DFT results

the ZnPd4Sc5(110) surface in P4/mmm (film thickness 9.2 Å) was studied in optPBE-vdW (remark: doubtful: it includes the strain energy of another functional's geometry), where its surface energy γ equals 1.29 J m⁻².

Within HSE06, the (100) facet of mercury(II) selenide (HgSe) in Pmn21 (film thickness 3.9 Å) is found to have a surface energy γ of -0.02 J m⁻².

In experiments on Y2O3 (cubic, Ia-3), the mean surface energy is 1.66 J/m² (surface enthalpy). Within SevenNet-l3i5 (machine-learned potential), the hexagonal yttrium sesquioxide(10-11) surface in P-3m1 (film thickness 22.1 Å) is found to have a surface energy γ of 1.48 J m⁻².

The (010) surface of CoNi5Zn6 in Cmmm (17.4 Å film) was studied in PET-OMat-S (machine-learned potential), where its surface energy γ equals 1.52 J m⁻².

Within BEEF-vdW, the Ni2ZrSi(10-10) surface in P63/mmc (film thickness 6.8 Å) (remark: doubtful: it includes the strain energy of another functional's geometry) is found to have a surface energy γ of 2.48 J m⁻².

Within WC, the AgAu3(0001) surface in P63/mmc (film thickness 9.6 Å) (remark: doubtful: it includes the strain energy of another functional's geometry) is found to have a surface energy γ of 0.97 J m⁻².

Within optB86b-vdW, the WNbGe4(110) surface in C2/m (film thickness 12.4 Å) (remark: doubtful: it includes the strain energy of another functional's geometry) is found to have a surface energy γ of 1.85 J m⁻².

Within r2SCAN, the InZnBa2(110) surface in Fm-3m (film thickness 5.8 Å) is found to have a surface energy γ of 0.46 J m⁻².

The (001) surface of MgSi2O5 in Cmcm (9.6 Å film) was studied in MS0 (remark: doubtful: it includes the strain energy of another functional's geometry), where its surface energy γ equals 0.88 J m⁻².

Within vdW-DF-cx, the MoScO2(11-20) surface in R-3m (film thickness 7.6 Å) (remark: doubtful: it includes the strain energy of another functional's geometry) is found to have a surface energy γ of 0.80 J m⁻².

the Ag3Au2(001) surface in C2/m (film thickness 13.6 Å) was studied in MS1 (remark: doubtful: it includes the strain energy of another functional's geometry), where its surface energy γ equals 1.04 J m⁻².

Within HSE06, the HgCd4SeTe4(010) surface in Cm (film thickness 9.1 Å) is found to have a surface energy γ of 0.20 J m⁻².

Within PBEsol, the In3Se2(10-11) surface in R-3m (film thickness 3.5 Å) is found to have a surface energy γ of 0.53 J m⁻².

The (11-20) surface of CoPt2Cu2 in R3m (6.7 Å film) was studied in EAM (force field), where its surface energy γ equals 2.49 J m⁻².

Within r2SCAN+SOC, the (100) surface of Cu2CdSiS4 in I-42m (8.1 Å film) is found to have a surface energy γ of 0.94 J m⁻².

The (101) surface of Au5Cu4Ge in P4/mmm (12.2 Å film) was studied in PBEsol, where its surface energy γ equals 1.26 J m⁻².

Within HSE06, the (100) surface of Nb2Fe in I4/mmm (4.7 Å film) (remark: doubtful: it includes the strain energy of another functional's geometry) is found to have a surface energy γ of 2.39 J m⁻².

The (100) surface of HfCuGe2 in P4/nmm (9.4 Å film) was studied in HISS+SOC (remark: doubtful: it includes the strain energy of another functional's geometry), where its surface energy γ equals 1.96 J m⁻².

the Mo2VNb(110) surface in Fm-3m (film thickness 4.4 Å) was studied in PBEsol, where its surface energy γ equals 2.83 J m⁻².

Within PET-OMat-S (machine-learned potential), the Ni3Co(110) surface in P4/mmm (film thickness 3.5 Å) is found to have a surface energy γ of 2.39 J m⁻².

Within HSE06, the (11-20) surface of CoCu3In6 in P3m1 (6.7 Å film) (remark: doubtful: it includes the strain energy of another functional's geometry) is found to have a surface energy γ of 0.78 J m⁻².

the Cu4BaP2(10-11) surface in R-3m (film thickness 3.4 Å) was studied in r2SCAN, where its surface energy γ equals 1.11 J m⁻².

Within PET-MAD-S 1.6 (machine-learned potential), the HgMgSe2(010) surface in Cm (film thickness 8.6 Å) is found to have a surface energy γ of 0.36 J m⁻².

the Ge5Te6(110) surface in C2/m (film thickness 5.8 Å) was studied in LDA (remark: doubtful: it includes the strain energy of another functional's geometry), where its surface energy γ equals 0.40 J m⁻².